According to PET-OMAD-S (machine-learned potential), Y2O2Te [I4/mmm, tetragonal] has a C44 of 8.11 GPa, a ν_H of 0.259, a polycrystalline longitudinal elastic wave velocity v_l of 4.831 km s⁻¹, a polycrystalline shear wave velocity of 2.756 km s⁻¹ and an elastic Debye temperature θ_D of 345.8 K.